Calculations on the gallium aluminum arsenide Ga2Al5As7 (C2, no. 5) (C2 configuration, 52% heteroatomic pairs) with BLYP (remark: doubtful: it includes the strain energy of another functional's geometry) yield an energy relative to the C2 order with 48% unlike pairs of 0.133 meV/atom.